DFT results

freestanding (111)-oriented HfO₂ thin film 8 cation layers thick, cut from the ferroelectric orthorhombic Pca2_1 phase, polar axis [001], no adsorbates by r²SCAN+rVV10 (remark: not checked against measurements) → polymorph energy of the bulk from which the slab was cut, measured from the monoclinic (P21/c) bulk 44.8 meV per cation, vacuum level (VL) offset of the +P face with respect to the −P face -3.68 eV
substrate-free ZrO₂ film 8 cation layers thick, cut parallel to the (101) plane of the tetragonal P42/nmc crystal, indexed with a = 3.6 Å, b = 3.6 Å, c = 5.2 Å, 4 × (O → 2 F) per 45 Å² surface cell on each side by PBEsol on r²SCAN+rVV10 geometries (remark: not checked against measurements) → polymorph energy of the bulk from which the slab was cut, measured from the monoclinic (P21/c) bulk 78.7 meV per cation
substrate-free Hf₀.₅Zr₀.₅O₂ film 7 cation layers thick, cut parallel to the (100) plane of the tetragonal P42/nmc crystal, pristine surface, alternating planes of hafnium and zirconium, indexed using lattice parameters 3.6, 3.6 and 5.2 Å by HSE06 on r²SCAN+rVV10 geometries (remark: not checked against measurements) → polymorph energy of the bulk from which the slab was cut, measured from the monoclinic (P21/c) bulk 124.3 meV per cation